At the DD-PBE0 level, oxygen vacancy in amorphous indium–gallium–zinc oxide (In:Ga:Zn atomic ratio 5:1:6) (EF at the CBM, referenced to ½O2) (remark: a learned potential made the glass; not checked against measurements; some of its traps are shallow in r2SCAN, and may ionise in a larger cell) shows a formation energy spread (1σ) over sites at charge 0 of 0.43 eV.
According to DFT (r2SCAN), interstitial fluorine in amorphous indium zinc oxide (In:Zn = 1:1) (EF at the CBM, referenced to ½F2) (remark: a learned potential made the glass; not checked against measurements) has a formation energy spread (1σ) over sites at charge -1 of 0.28 eV.